According to DD-PBE0, a-InGaZnO (In:Ga:Zn = 5:1:6) with one O atom replaced by N (at an O site with original Zn–O bond lengths of 1.91, 1.93, 1.94 and 1.98 Å) (remark: a learned potential made the glass; not checked against measurements, and a related check on crystals missed; one site in one model) has a ΔE_rxn of O vacancy filling (½N2 reference, charge 0 → -1, EF = EC, negative when favored) of 0.50 eV and a ΔE_rxn of O vacancy filling (½N2 reference, charge +2 → -1, EF = EC, negative when favored) of -0.35 eV. At the r2SCAN level, interstitial H in amorphous In-Ga-Zn oxide (In:Ga:Zn = 3:1:1) (charge -1, with H bonded to In at 1.79 Å, and 2.86 Å from the nearest O) (remark: a learned potential made the glass; this method's wavenumbers just missed their lab check) shows a maximum harmonic vibrational wavenumber of H of 1532 cm-1 and a QB(H) of -0.42 e. At the r²SCAN+rVV10 level, the reaction [C11H19O2]* + Ru(EtCp)2 → EtCp* + [C11H19O2]Ru(EtCp) (Ru(EtCp)2 = bis(ethylcyclopentadienyl)ruthenium) at a full inhibitor layer of 2,2,6,6-tetramethyl-3,5-heptanedione (enol) (bound by Hthd + NH2* → C11H19O2* + NH3; 1.7 per nm²), less one molecule per cell, on non-crystalline Si3N4 with 4.3 surface NH2 and 4.3 surface NH per square nanometer (simulation cell cross-section 1.16 nm²) (remark: not checked against measurements; from a constrained structure, not a true saddle; its edge-sharing tetrahedra may be unusually reactive; one patch of a glass that a learned potential made; the reference layer relaxed to a lower form; the slab has a lower form) shows a transition-state energy referenced to the reactants at infinite separation of 6.50 eV. According to r²SCAN on r²SCAN+rVV10 geometries, a slab model of the monoclinic Hf0.5Zr0.5O2 (111) surface (P21/c, free-standing, 5 cation layers) (layered Hf/Zr ordering, 6 adsorbed H2O per face, 49 Å² surface cell) (remark: not checked against measurements; some molecules are loosely bound and turn easily; sensitive to the arrangement of H) has a magnitude of the vacuum-level offset between the two faces of 0.04 eV.